First-principles data

With PBE+D3(BJ), we obtain for As substituting for Se (site 2 of 3) in TaWSSe3 [P3m1] (1 in 12) a unit-cell parameter a of 3.311 Å, a unit-cell edge length c of 12.52 Å, an average distance from the dopant site to its 3 nearest neighbors of 2.639 Å and a per-atom volume change ΔV/V_0 of -0.471 %.
As measured, Ge2Bi2Te5 (P-3m1) has a = 4.281, c = 17.265 Å (trigonal, 87 K). Calculations on hexagonal Ge2Bi2Te5 with r²SCAN+rVV10 yield a unit-cell parameter a of 4.304 Å and a unit-cell edge length c of 17.49 Å.
With DFT (PBE), we obtain for a substitutional Bi impurity at the Pb site in PbSi3Ge4 [Amm2] (on 1 of 4 sublattice sites) a unit-cell parameter a of 4.098 Å, a b-axis lattice constant of 8.277 Å, a unit-cell edge length c of 11.66 Å, an average distance from the dopant site to its 4 nearest neighbors of 2.720 Å and a per-atom volume change ΔV/V_0 of 1.048 %.
Experimentally, HfN (cubic, Fm-3m) has a density of 13.84 g/cm³ (theoretical). With DFT (PBEsol), we obtain for hafnium(III) nitride [Immm] a unit-cell parameter a of 3.175 Å, a b-axis lattice constant of 3.176 Å, a unit-cell edge length c of 4.488 Å, a mass density of 14.12 g cm⁻³, a mean nearest-neighbour (NN) spacing of 2.244 Å and a mean N–neighbor distance (6 nearest neighbors) of 2.245 Å.